DFT results

Compound & Symmetry & Case & Method & Lowest Γ-point phonon frequency excluding acoustic modes (imaginary reported as negative) [cm^-1] \\
\hline
cubic Pt3Hg & Pm-3m, no. 221 & +0.8% isotropic strain within the (111) plane & LDA & 102.5 \\
orthorhombic FeSbAs & Pmn2_1, no. 31 & -0.5% isotropic strain within the (001) plane & PET-OMAD-S (machine-learned potential) & 94.53 \\